Calculated properties

* monoclinic lanthanum orthotellurate [P2_1]: derived from HSE06, and from the study of self-trapping (r2SCAN, with the carrier's self-interaction removed), with any spin-orbit correction computed band gap (including any spin-orbit correction) minus the self-trapped electron level depth 1.99 eV
* monoclinic vanadyl arsenate [Cc]: derived from HSE06, and from the study of self-trapping (r2SCAN+rVV10, with the carrier's self-interaction removed), with any spin-orbit correction computed band gap (including any spin-orbit correction) minus the self-trapped electron level depth 2.54 eV